With LDA, we obtain for perovskite SrZrO3:Ga,F (1 Ga_Zr + 1 F_O per 8 f.u.) (lowest-energy configuration found, zero stress, space group P1, pseudocubic axes a ≤ b ≤ c, single-domain response at 0 K and constant strain) (remark: the same calculation in r2SCAN+rVV10 missed its lab check; the cell is polar, so this may be a frozen ferroelectric's response) an average static dielectric constant of 30.2, a static k-value in the a direction of 28.2, a b-axis static k value of 28.3 and a static dielectric tensor component εcc of 34.0.
With transition-state theory on HSE06-D3(BJ)//r2SCAN+rVV10 with a ωB97M-V cluster correction, we obtain for the reaction N-Si(SiCl3)Cl2* + NH2 → N-Si(SiCl3)Cl(NH2)* + Cl (ligand's substitution by a radical; following N-H* + Si2Cl6 → N-Si(SiCl3)Cl2* + HCl; the grafted Si is bonded to one NH of the surface; SiCl3 = trichlorosilyl) on β-Si3N4(0001) functionalized with 6.0 NH2 and 6.0 NH per square nanometer (computational cell spanning 1.50 nm^2) (remark: not checked against measurements; a barrierless path may exist) a log_10 r for barrier crossing from the gas phase (r in s⁻¹ per unoccupied site, p = 1 Torr, T = 100 °C) of -2.6, a log_10 r for barrier crossing from the gas phase (r in s⁻¹ per unoccupied site, p = 1 Torr, T = 200 °C) of -1.6, a log_10 r for barrier crossing from the gas phase (r in s⁻¹ per unoccupied site, p = 1 Torr, T = 300 °C) of -1.0, a log_10 r for barrier crossing from the gas phase (r in s⁻¹ per unoccupied site, p = 1 Torr, T = 400 °C) of -0.5, a lg k (k in s⁻¹) from the initial state at 100 °C of 4.9 and a lg k (k in s⁻¹) from the initial state at 200 °C of 6.3.
With RPBE-D3//r2SCAN+rVV10, we obtain for Zr(NEtMe)4 adsorbed on bare GaN(10-10) (not dissociated, surface concentration 0.55E14 cm-2) (remark: not checked against measurements; partly dissociated, with a bond stretched by over 18%) an E_ads (negative for stable adsorption) of -4.17 eV.
Calculations on C on As's site next to S on As's site in zinc-blende GaAs (F-43m) (in its lowest form at each charge) with HSE06 yield a relaxation volume in charge state 0 of -30.6 Å³, a lowest (most negative or least positive) strain derivative of the formation energy among defect orientations, (001) biaxial tension, q = 0 of 150 meV/%, a largest (most positive or least negative) strain derivative of the formation energy among defect orientations, (001) biaxial tension, q = 0 of 162 meV/%, a minimum ∂E_form/∂ε over orientations, uniaxial tension along [110] with lateral relaxation, charge state 0 of 65 meV/% and a strain derivative of the defect formation energy for uniaxial stress along [110] (tensile strain positive), charge state 0, maximum over defect orientations of 85 meV/%.
With r2SCAN-D4//ωB97X-D3(BJ), we obtain for the gas-phase oxidative addition IrCp + HI → IrHCpI (remark: the same calculation in ωB97M-V missed its lab check on transition metals' reaction enthalpies; strong spin-orbit coupling is left out) a 298 K reaction enthalpy of -384.2 kJ/mol.
With LAK on r2SCAN geometries, we obtain for a Zn atom (neighbours O at 1.94, 1.96 and 2.04 Å; nearest metal Ga at 2.55 Å; 1.87 Å from the defect) at an O vacancy holding one H (charge 0; as H on metal; the missing O was bonded to 1 In, 1 Ga and 2 Zn; nearest metals Zn at 1.9 Å, Ga at 1.9 Å, Zn at 2.4 Å, In at 2.4 Å and Ga at 2.6 Å) in amorphous InGaZnO_x (In/Ga/Zn molar ratio 3/2/1) (remark: a learned potential made the glass; this form is never the stable one in HSE06) a Ns↑ − Ns↓ in the atom's PAW sphere of 0.043 electrons, a p-orbital spin population in the atom's PAW sphere of 0.057 electrons and a net spin of d character in the atom's projector augmented-wave sphere of 0.022 electrons.
Calculations on (V_N + H) near the interface of polar-oriented GaN with overlying Si3N4 (Si3N4/GaN interface 2, nitrogen-polar (000-1) orientation of the GaN, 6.0 Å into the GaN) with r2SCAN (remark: one site in one model; the passivant doesn't stay bonded at the defect; not checked against measurements) yield a H binding energy (positive if bound) relative to interstitial H 4.9 Å into GaN, Fermi level at the GaN VBM of 0.00 eV and a ΔEb (positive if bound) with respect to H_i 4.9 Å deep in the GaN, EF at midgap(GaN) of 0.00 eV.
With LAK with a full core hole on r2SCAN geometries, we obtain for an O atom (of a hydroxyl; neighbours Zn at 1.92 Å (which has 4 O), Zn at 2.03 Å (5 O), Zn at 2.15 Å (4 O); H at 0.973 Å; 0.97 Å from the defect) at interstitial H (charge +1; as a hydroxyl; nearest metals Zn at 2.4 Å, Zn at 2.5 Å, Zn at 2.7 Å, Zn at 2.8 Å and Ga at 3.1 Å) in amorphous InGaZnO_x (In/Ga/Zn molar ratio 3/1/2) (remark: such values missed their lab check; a learned potential made the glass) an O K-edge onset energy relative to that of the same atom in the defect-free cell of 3.10 eV and an O K-edge NEXAFS centroid shift referenced to the same atom without the defect of 1.09 eV.
Calculations on P63mc 4H-SiC with 6.25% Pb occupancy of the Si sublattice (3.0×10²¹ cm⁻³) (neutral impurity under periodic boundary conditions, hexagonal-layer site surrounded by 4 C, site-symmetry group 3m, cell held at the undoped r2SCAN lattice, without spin-orbit coupling) with r2SCAN (remark: not checked against measurements; another form is close in energy, and other methods may prefer it) yield a doping-induced energy shift of the fourth-lowest CBM-derived level of 0.510 eV and a spectral weight of the fourth-lowest level into which the conduction band edge splits of 10 %.
Calculations on perovskite BaZrO3 with 1 Ba vacancy and 1 O vacancy in 8 formula units (lowest arrangement found, stress-free, space group Amm2, pseudocubic axes a ≤ b ≤ c) with LDA (remark: the same calculation in r2SCAN+rVV10 missed its lab check) yield a soft-mode frequency ωs in the a direction of 203 cm⁻¹, a soft-mode frequency (E ∥ b) of 203 cm⁻¹, a soft-mode frequency along the c axis of 93 cm⁻¹, a soft-mode share of the a-axis lattice permittivity of 0.12, a relative contribution of the soft mode to the lattice dielectric constant along b of 0.12 and a soft-mode dielectric strength normalised to the sum over all polar phonons (E ∥ c) of 0.24.
Calculations on one Ar atom in a-GeSe (at one cell's bottleneck, in a ring of 7 Ge and 6 Se atoms, centred 2.15 Å from the nearest atom of the undisturbed glass, closest contact Ar to Ge 2.80 Å) with rev-vdW-DF2 on r2SCAN+rVV10 geometries (remark: not checked against measurements; a learned potential made the glass; bonds of the glass change) yield an overall permeation barrier along the optimal minimum-energy path (MEP) through the glass, referenced to the isolated gas species of 2.53 eV and a diffusion activation energy ED (maximum along the most favourable pathway through the glass, measured from the most stable site) of 2.03 eV.
With RPBE//rev-vdW-DF2, we obtain for the cleavage of cyclo[C(CH3)(SiCl)CHCHCHCH]* to cyclo[C(CH3)(Si)CHCHCHCH]* + Cl* on HfSi(210), Si termination, with axis lengths b < c < a (remark: not checked against measurements) a reaction energy E_rxn, non-interacting separate adsorbates of 0.00 eV.
Calculations on the reaction Si3H8* → SiH3SiH2* + SiH3* on Ni-terminated δ-Ni2Si(100) (axes b < a < c) precovered with 5.7 Cl per nm² (periodic surface cell of 1.05 square nanometres) with optB88-vdW//rev-vdW-DF2 (remark: the same calculation in rev-vdW-DF2 missed its lab check on clean surfaces' barriers; the layer rearranges into a higher form than its reference, and a lower one may exist; an adsorbate has partly split; only an estimate, as no saddle converged) yield a reverse Ea relative to isolated adsorbed products of 2.23 eV.
With r2SCAN+rVV10, we obtain for the band of the bend of OH bonded to Hf and Si (one mode per cell) at the reacting site after the step In-O-H* + HfCl4 → In-O-HfCl3* + HCl (earlier: InMe3 binds at O-H and loses Me as CH4, then H2O replaces the grafted group's Me with OH, releasing CH4 (twice)) on hydroxylated (101) face of α-cristobalite SiO2 with 4.9 OH nm⁻² present as single silanols (slab model with a cell area of 1.6 nm²) (remark: such values missed their lab check in r2SCAN+rVV10; the product may have lower forms) a vibrational frequency in the harmonic approximation of 1160 cm⁻¹ and an ω_harm (D in place of H) of 895 cm⁻¹.
Calculations on a freestanding HfO2 membrane with (110) faces and 2 cation layers, derived from the tetragonal P42/nmc polymorph (indices referred to a 3.6 × 3.6 × 5.2 Å cell, in-plane lattice parameters optimized, as-cut areas used, clean surfaces) with r2SCAN+rVV10 (remark: not checked against measurements; the film left that phase as it relaxed, and what it became depends on the search) yield a ⟨d_bond⟩ in cation layer 1 from the surface (both faces averaged) of 2.043 angstrom.
With r2SCAN, we obtain for an O atom (bonded to 1 In and 2 Ga; 3.67 Å from the defect) at an O vacancy (charge +2; the missing O was bonded to 2 In and 1 Ga; nearest metals In at 2.1 Å, Ga at 2.2 Å, In at 2.5 Å, In at 2.9 Å and In at 3.1 Å) in amorphous indium gallium oxide with an atomic In:Ga ratio of 1:2 (remark: such values missed their lab check; a learned potential made the glass; includes a lasting rearrangement of the glass) a ¹⁷O quadrupolar coupling constant C_Q of 7.28 MHz and an asymmetry parameter of the nuclear quadrupole interaction of 0.23.
Calculations on PtSi (Pnma) (MnP-type phase, lattice parameters b < a < c, shear deformation in the (101)[010] system with relaxation of the other stresses) with r2SCAN (remark: in r2SCAN the structure is unstable, or nearly so, even before it's strained) yield a τ_true(γ = 1.4%) of 0.94 GPa, a τ_true(γ = 3.5%) of 2.29 GPa, a τ_true(γ = 7%) of 4.24 GPa, a τ_true(γ = 10.5%) of 5.68 GPa, a τ_true(γ = 12.2%) of 6.16 GPa and a τ_true(γ = 14%) of 6.41 GPa.
Calculations on an O atom (bonded to 2 Ga and 1 Zn; 3.61 Å from the defect) at interstitial H (charge +1; as a hydroxyl; nearest metals Zn at 2.2 Å, Zn at 2.5 Å, Ga at 2.7 Å, Zn at 2.7 Å and Ga at 2.8 Å) in amorphous gallium zinc oxide with an atomic Ga:Zn ratio of 1:1 with LAK on r2SCAN geometries (remark: such values missed their lab check; a learned potential made the glass; includes a lasting rearrangement of the glass) yield a ¹⁷O quadrupolar coupling constant C_Q of 5.12 MHz.
Calculations on a Ca-for-Al substitution next to a Si-for-Al substitution in w-AlN (charge +1, spin 1/2, about C1 symmetry, nucleus: Al with 4 N at 1.86 to 1.90 Å, 1.9 Å from the atom with the most spin, the higher in isotropic coupling's size of 2 such) with HSE06 (remark: the isotropic part lacks core polarization) yield a principal ²⁷Al hyperfine coupling of smallest magnitude of -26.7 MHz, a principal ²⁷Al hyperfine coupling of second-largest magnitude of -28.9 MHz and a largest-magnitude principal value of the ²⁷Al hyperfine tensor of -29.7 MHz.
Calculations on aqueous [Pd(C3H4N2)2(H2O)2]²⁺ (square planar, singlet, ligand bound by 2 ring N, protonated at ring N ×2; ligand, in any protonation state: imidazole) with ωB97M-V/SMD//B3LYP-D4 with no outer waters yield a WBI between Pd and the donor N atom in the ligand ring of 0.47, a WBI_min(Pd–OH2) of 0.24 and a Pd–H₂O Wiberg bond order (highest value) of 0.25.
With r2SCAN, we obtain for an H on metal at an O vacancy holding one H (charge +1) in amorphous InGaZnO_x (In/Ga/Zn molar ratio 2/3/1) (remark: such values missed their lab check, which had only other elements; a learned potential made the glass; some sites include a lasting rearrangement of the glass) a mean abs(C_Q) for ²H over 24 sites of 0.065 MHz, an unsigned quadrupolar coupling C_Q of the ²H nucleus, lowest value among 24 sites of 0.025 MHz, a highest absolute value of C_Q(²H) across 24 sites of 0.100 MHz, a variability (1 SD) in the magnitude of the ²H QCC (C_Q) across 24 sites of 0.018 MHz, an average of abs(C_Q) for hydrogen-2 over the 3 sites where it is bound to 2 Ga of 0.074 MHz and a size of the quadrupole coupling C_Q of ²H, mean over the 15 sites where it's bonded to 1 In and 1 Ga of 0.071 MHz.
Calculations on the first intermediate in the aqueous cleavage of the Zr-O bond of Zr(OH)3-OZr(OH)3 (a cluster model of ZrO2) by H3PO4 (2 further explicit waters, etchant at 1 mol/L, a path on which the metal first binds the new group; at this point: with the bond whole and a new group other than water on the metal) with B3LYP-D4/C-PCM yield a r(Zr–O_leaving) of 2.014 angstrom.
Calculations on an O vacancy near the interface of SiO2 on Si(001) (model 3) (0.1 Å into the amorphous SiO2 from interface 1, total charge 0, reaction: Si-Si + H2O → Si-OH + H-Si) with r2SCAN (remark: one path at one site in one model; not checked against measurements) yield a relative energy of the initial state (zero: separated neutral site and H2O gas molecule) of 0.13 eV, a relative energy of the transition state (zero: separated neutral site and H2O gas molecule) of 1.87 eV and a relative energy of the final state (zero: separated neutral site and H2O gas molecule) of -0.54 eV.
Calculations on H2 on IrSi(011) (axes b < a < c), Si termination, precovered with 8.9 Cl per nm² (periodic surface cell of 1.57 square nanometres) with optB88-vdW//rev-vdW-DF2 (remark: the same calculation in rev-vdW-DF2 missed its lab check on clean surfaces; it binds differently on the clean surface) yield an adsorption energy penalty vs. the clean surface (positive = weaker binding) of 0.06 eV.
Calculations on Sc on Ge's site in rutile GeO2 (P42/mnm) (net spin 1 μB at charge 0 and 0 μB at charge -1) with HSE06 + one-dimensional multiphonon theory (remark: from an extrapolated curve; near or past the s-wave limit, so it only shows fast capture; such values missed their lab check badly, and real capture can be far faster) yield a hole capture cross section by direct multiphonon emission at 300 K for the defect in charge state -1 of 3.4e-14 cm², a hole capture cross section by direct multiphonon emission at 150 K for the defect in charge state -1 of 1.9e-14 cm², a hole capture cross section by direct multiphonon emission at 450 K for the defect in charge state -1 of 5.5e-14 cm², a direct multiphonon rate coefficient for hole capture at T = 300 K into the defect with initial charge q = -1 of 3.5e-07 cm³/s and an Ea of the hole-capture cross-section σp(T) around 300 K (initial charge state q = -1) of 0.03 eV.
Calculations on a single Au adatom on bare RuO2(110) with rev-vdW-DF2 (remark: the same calculation in r2SCAN+rVV10 missed its lab check on metal adatoms) yield a ΔE_ads from the free atom (negative = exothermic) of -1.845 eV.
With HSE06 + one-dimensional multiphonon theory, we obtain for a Zr-for-Cd substitution in zinc-blende CdTe (total spin moment of 0 μB in the +2 charge state and 1 μB in the +1 charge state) (remark: other routes probably dominate; such values missed their lab check badly, and real capture can be far faster) a direct nonradiative multiphonon electron capture cross section at T = 300 K, initial charge state +2 of 4.5e-23 cm², a direct nonradiative multiphonon electron capture cross section at T = 150 K, initial charge state +2 of 1.8e-24 cm², a direct nonradiative multiphonon electron capture cross section at T = 450 K, initial charge state +2 of 1.6e-22 cm², a nonradiative electron capture coefficient at 300 K, direct multiphonon emission, for a center initially in charge state +2 of 1.7e-15 cm³/s and an apparent activation energy for thermally activated electron capture, from σn(T) near 300 K, capture at charge +2 of 0.10 eV.
With PBEsol ΔSCF on r2SCAN+rVV10 geometries, we obtain for an F atom (bonded to W; F-W 1.84 Å; one of 2 alike) of intact adsorbed WF6 on bare Al(111) (coverage 0.91 per nm²) (remark: not checked against measurements; partly dissociated, with a bond stretched by over 18%; at best metastable, as a reacted form is lower) a ΔBE(F 1s) vs. F bonded to W in WF6(g) (adsorbate-free surface work function Φ added) of -4.55 eV.
Calculations on an H atom (neighbours Zn at 1.67 Å (which has 3 O), In at 1.93 Å (5 O); nearest O at 2.71 and 2.79 Å) at an O vacancy holding two H (charge 0; as two H on metals; the missing O was bonded to 3 In; nearest metals In at 1.9 Å, In at 2.3 Å, In at 2.4 Å, Zn at 3.2 Å and Zn at 3.3 Å) in amorphous indium zinc oxide with an atomic In:Zn ratio of 1:1 with LAK on r2SCAN geometries (remark: such values missed their lab check, which had only other elements; a learned potential made the glass; includes a lasting rearrangement of the glass) yield a ²H C_Q of 0.065 MHz and an asymmetry parameter of the nuclear quadrupole interaction of 0.29.
With RPBE + defect scattering theory, we obtain for N at a vacancy of Au near Au on Al's site in AlAu (P21/m) (replacing one 2e Al atom whose nearest neighbor is Au at 2.61 Å, cell with β = 92°) (remark: not checked against measurements; less reliable, as a host atom has left its site; may depend on the cell's size) an isotropic average of the dilute-limit defect resistivity per at.% of 34.7 μΩ cm per at.%.
With r2SCAN on r2SCAN+rVV10 geometries, we obtain for a free-standing (001) film of 6 cation layers cut from polar orthorhombic (Pca21) Hf0.5Zr0.5O2 (polar axis c, Hf and Zr in alternate planes, 1×2 cell, with 2 × (OH⁻ added on the positive face and H⁺ added on the negative face), doped with 1 N for O and 1 F for O per 53 Å² cell, dopants in the outermost cation layer at the polarization's positive face) (remark: not checked against measurements; includes a lasting rearrangement of the host) a N incorporation energy from HF and NH3 with H2O formed of 0.154 eV per N.
Calculations on barium and tungsten co-doped Hf0.5Zr0.5O2, monoclinic P21/c polymorph, 6.25% and 6.25% of cation sites respectively (zero pressure, one Hf14Zr14Ba2W2O64 SQS) with PBEsol (remark: not checked against measurements) yield a smallest pseudocubic lattice constant of 5.182 angstrom, a second-longest pseudocubic lattice parameter of 5.190 angstrom and a longest pseudocubic lattice constant of 5.395 angstrom.